Simulation summary

crystal & system & method & remark & quadrupole coupling C_Q of ¹⁷O [MHz] & field-gradient asymmetry η \\
\hline
amorphous InGaZnO$_4$ generated with a cooling rate of 270 K/ps & O atom (bonded to 1 In, 1 Ga and 1 Zn; 3.83 Å from the defect) at an O vacancy holding one H (charge -1; as H on metal; the missing O was bonded to 2 In, 1 Ga and 1 Zn; nearest metals Zn at 1.8 Å, In at 1.8 Å, Ga at 1.9 Å, In at 2.7 Å and Ga at 3.3 Å) & r2SCAN meta-GGA & such values missed their lab check; a learned potential made the glass; it may ionize in a larger cell; metals trap two of the electrons, and in HSE06 such forms are almost never as stable as charge +1; includes a lasting rearrangement of the glass & -3.37 & 0.69 \\